When Sr2SiH (space group P21/m, monoclinic) is calculated with r²SCAN, the total magnetic moment per atom is 0.0 μB per atom.
We ran r²SCAN on Sc2Zr2CuP4 (space group P-6m2) and found that its total magnetic moment per atom is 0.0 μB per atom.
When LiNdPb6 (space group P4/mmm, tetragonal) is calculated with r²SCAN (remark: 4f moments left out), the total magnetic moment per atom is 0.0 μB per atom.
We ran r²SCAN+rVV10 on Li3LaAs2 (space group P-3m1) and found that its total magnetic moment per atom is 0.0 μB per atom.
We ran PBE on rock-salt LuSe (space group Fm-3m) and found that its total magnetic moment per atom is 0.0 μB per atom.
We ran PBE on Sr2Ca3Y4O11 (space group C2/m, monoclinic) and found that its total magnetic moment per atom is 0.0 μB per atom.
We ran r²SCAN+U on CoO (space group P63/mmc, hexagonal) and found that its total magnetic moment per atom is 0.0 μB per atom.
We ran r²SCAN+rVV10 on Rb4BiSnI3 (space group R3m, rhombohedral) and found that its total magnetic moment per atom is 0.0 μB per atom.
When FeOCl (space group Pmn21, orthorhombic) is calculated with r²SCAN+U, the total magnetic moment per atom is 0.0 μB per atom.
We ran r²SCAN+rVV10 on Tl2PoSe4 (space group C2/m, monoclinic) and found that its total magnetic moment per atom is 0.0 μB per atom.
We ran r²SCAN on YbU2ON2 (space group I4/mmm, tetragonal) and found that its total magnetic moment per atom is 0.0 μB per atom.
When V2FeB6 (space group R-3m) is calculated with r²SCAN, the total magnetic moment per atom is 0.0 μB per atom.
We ran r²SCAN0 on elpasolite Cs2NaYF6 and found that its total magnetic moment per atom is 0.0 μB per atom.
When Tl2CaGeTe4 (space group I-42m, tetragonal) is calculated with r²SCAN+rVV10, the total magnetic moment per atom is 0.0 μB per atom.
When RhCu2 (space group P4/nmm, tetragonal) is calculated with r²SCAN, the total magnetic moment per atom is 0.0 μB per atom.
When double perovskite Sr2MnUO6 is calculated with r²SCAN (remark: the magnetic order is undecided), the total magnetic moment per atom is 0.5 μB per atom.
We ran r²SCAN+rVV10 on AlB3O6 (space group P-1, triclinic) and found that its total magnetic moment per atom is 0.0 μB per atom.
We ran r²SCAN on Rb2AgAuSe2 (space group P2/m, monoclinic) and found that its total magnetic moment per atom is 0.0 μB per atom.
When Tl3Fe3O2Cl8 (space group Fmm2, orthorhombic) is calculated with r²SCAN+U+rVV10 (remark: the magnetic order is undecided), the total magnetic moment per atom is 0.3 μB per atom.
When LiC6I (space group P3m1, trigonal) is calculated with r²SCAN+rVV10, the total magnetic moment per atom is 0.0 μB per atom.
When Cu2PdCl6 (space group P-31m, trigonal) is calculated with r²SCAN, the total magnetic moment per atom is 0.0 μB per atom.
We ran r²SCAN+U on CoMnF4 (space group P2/m, monoclinic) and found that its total magnetic moment per atom is 0.7 μB per atom.
We ran r²SCAN on Hg4ReO4 (space group Fddd, orthorhombic) and found that its total magnetic moment per atom is 0.0 μB per atom.
When ThNiAl2 (space group Pmma, orthorhombic) is calculated with PBEsol, the total magnetic moment per atom is 0.0 μB per atom.
We ran r²SCAN on CdPdF4 (space group I4/mcm, tetragonal) and found that its total magnetic moment per atom is 0.0 μB per atom.
We ran r²SCAN+U on LiCoGeO4 (space group Imma, orthorhombic) and found that its total magnetic moment per atom is 0.0 μB per atom.
When Er11Au3 (space group P21/m, monoclinic) is calculated with r²SCAN (remark: 4f moments left out; the magnetic order is undecided), the total magnetic moment per atom is 0.1 μB per atom.
When KNiCrF6 (space group F-43m, cubic) is calculated with r²SCAN+U, the total magnetic moment per atom is 0.6 μB per atom.
When Sr2Au(PO4)2 (space group C2/m, monoclinic) is calculated with r²SCAN, the total magnetic moment per atom is 0.0 μB per atom.
We ran r²SCAN on ZnMnF5 (space group P-1, triclinic) and found that its total magnetic moment per atom is 0.6 μB per atom.
We ran r²SCAN on KAl(SO4)2 (space group P-3m1) and found that its total magnetic moment per atom is 0.0 μB per atom.
When MoMnB2 (space group Pmc21) is calculated with r²SCAN, the total magnetic moment per atom is 0.7 μB per atom.